Calculated properties

DFT-LDA predicts that MgZrIrTl (space group F-43m, cubic) has a hole mass (harmonic mean over directions) of 0.492 m_e, a shear modulus (Hill average) of 36.55 GPa, a Young's modulus (Hill average) of 101.3 GPa, an elastic constant C11 of 159.7 GPa and an elastic constant C12 of 142.2 GPa.